Simulation summary

Within r2SCAN+rVV10, tetragonal ordered Hg<sub>0.5</sub>Cd<sub>0.5</sub>Te [P-4m2] is found to have a calculated E<sub>CBM</sub> − E<sub>VBM</sub> with spin-orbit coupling of 0.03 eV.
Ir on Ga2AsP(001) was studied in r2SCAN with HSE06 band edges (remark: this method failed a lab check: a barrier's change between two contacts on one III–V crystal; this method failed a lab check: a barrier's change between two nitrides or other such compounds on Si or Ge), where its electron injection barrier equals 1.16 eV and its hole injection barrier equals 0.65 eV.
P63/mmc Hf(0001) on C2/c Nb2O5(100) was studied in r2SCAN+rVV10, where its minimum atom–atom distance between film and substrate equals 2.00 Å and its interface dipole equals -0.64 eV.
Within r2SCAN with HSE06's opening, amorphous SiO<sub>2</sub>/largely crystalline HfO<sub>2</sub> with a mixed oxide layer of 75% Pb and 25% Sr (remark: a learned potential made the glass) is found to have a calculated slab band gap of 3.892 eV.
Within r2SCAN+rVV10 with HSE06 band edges, P-6m2 WN(0001) on R-3m RbNdO2(0001) (remark: this method failed a lab check: a barrier's change between two metals on one substrate; 4f levels left out) is found to have an electron injection barrier of 4.08 eV and a hole injection barrier of 0.71 eV.
Within r2SCAN, Sr in contact with F-terminated diamond(110) is found to have an interfacial energy of -6.19 J/m².
Within r2SCAN+rVV10, CrCl<sub>3</sub>(0001) with an IrGe<sub>4</sub>(0001) overlayer (remark: this method failed a lab check: work of separation) is found to have a separation work of 0.25 J/m².
Mo<sub>5</sub>Si<sub>3</sub>(110) with a BaPd(010) overlayer was studied in r2SCAN+rVV10, where its separation work equals 1.90 J/m², its minimum atom–atom distance between film and substrate equals 2.42 Å and its work function difference (BaPd minus Mo<sub>5</sub>Si<sub>3</sub>) equals -2.75 eV.
cubic C(100) deposited on ZnWO<sub>4</sub>(110) was studied in r2SCAN+rVV10 with HSE06 band edges, where its valence-band offset (C minus ZnWO<sub>4</sub>) equals 2.30 eV and its conduction-band offset (C minus ZnWO<sub>4</sub>) equals 3.26 eV.
Within r2SCAN+rVV10, AgAlS<sub>2</sub>(103) with an AgInS<sub>2</sub>(103) overlayer is found to have a separation work of 1.67 J/m², a d<sub>min</sub> across the interface of 2.24 Å and an interface dipole of -0.70 eV.
Within r2SCAN+rVV10, Ge(100) with a Pb<sub>2</sub>ZrTiO<sub>6</sub>(110) [perovskite (100)] overlayer is found to have a separation work of 0.94 J/m², a minimum atom–atom distance between film and substrate of 1.90 Å and an interface dipole of -1.63 eV.
Within r2SCAN+rVV10, KLaS<sub>2</sub>(10-14) with a RuAl(110) overlayer (remark: this method failed a lab check: work of separation) is found to have a separation work of 1.36 J/m².
Within r2SCAN+rVV10, monolayer SnS2 on TaC(100) (remark: the sheet didn't stay whole) is found to have a work per unit area to rigidly separate the interface of 1.529 J/m², an interfacial spacing of 2.595 Å, a WF of the contact of 3.701 eV and a vacuum level with the sheet relative to that without it of 1.271 eV.
Si<sub>0.9</sub>Dy<sub>0.1</sub>O<sub>1.95</sub> on monolayer WS<sub>2</sub> was studied in r2SCAN with hybrid band edges (remark: a learned potential made the glass; this method failed its lab check; 4f levels left out), where its conduction-band offset (Si<sub>0.9</sub>Dy<sub>0.1</sub>O<sub>1.95</sub> minus WS<sub>2</sub>) equals 2.61 eV and its valence-band offset (WS<sub>2</sub> minus Si<sub>0.9</sub>Dy<sub>0.1</sub>O<sub>1.95</sub>) equals 4.168 eV.
a film of Au(001) on anti-CdI2-type Ta<sub>2</sub>C(01−12) was studied in r2SCAN+rVV10, where its ideal work of separation (W<sub>sep</sub>) equals 3.52 J/m², its work of adhesion (lesser of the work of separation and twice the metal surface energy) equals 2.79 J/m², its θ<sub>c</sub> equals 0 ° and its interfacial separation equals 1.72 Å.
cubic ZnS(100) with a t-ZrO<sub>2</sub>(100) overlayer was studied in r2SCAN+rVV10, where its separation work equals 1.09 J/m², its minimum atom–atom distance between film and substrate equals 1.94 Å and its interface dipole equals -1.18 eV.